{"formula": "bare (10-10) face of AlN", "case": "surface Al atom (bonded to 3 N, and to C of the adsorbate; level with the adsorbate-free surface's top heavy atom) beside intact adsorbed CF2, areal coverage of 1.08 per square nanometer", "xc": "PBEsol ΔSCF on r2SCAN+rVV10 geometries", "remark": "its lab check passed, but had no case like this; at best metastable, as a reacted form is lower", "XPS chemical shift of Al 2p3/2 from the substrate component [eV]": 0.00}